DFT results

formula; symmetry; method; result
Li15Sr2Ga2; R-3m; DFT-PBEsol; "density 1.71 g/cm³; states at Fermi level 0.48 per eV per atom"
ScO2; P42/mnm; DFT-PBE; net magnetic moment 0.3 μB/atom
hexagonal Al3O6B; P6_3/m, #176; hybrid DFT (HSE06); theoretical band gap 6.3 eV
tetragonal Bi3Ba4KO; I4/mcm, #140; hybrid DFT (HSE06); theoretical least direct gap 1.43 eV